Calculated properties

* Rb₂KAlP₂ (Ibam, orthorhombic): r²SCAN+rVV10 magnetic moment 0.0 μB/atom
* ThOs (Cmcm, orthorhombic): PBE computed band gap 0.0 eV
* Na₂ZnAlF₇ (Imma, orthorhombic): r2SCAN density 3.44 g/cm³, energy above competing phases 7 meV/atom, cohesive energy 4.45 eV/atom
* NaNi2S2 (I4/mmm): r2SCAN largest atomic moment 1.04 μB, magnetisation 0.00 T, size of the spin polarisation at Fermi level 0.0 %, lead of parallel spins over the best other order -6 meV per magnetic atom